| Formula | System | Method | Longest Cl-Si bond length within the adsorbate [Å] |
|---|---|---|---|
| SiCl4 on Si-terminated C54 TiSi2(111) with preadsorbed N(CH3)2 (3.7 nm⁻²) | 1.36 nm² cell | rev-vdW-DF2 | 2.04 |